- Fe2PtCu (space group Cmmm): r²SCAN nearest-neighbour spacing d(Fe–Fe) 2.58 angstrom, minimum platinum–copper bond distance d_min 2.58 angstrom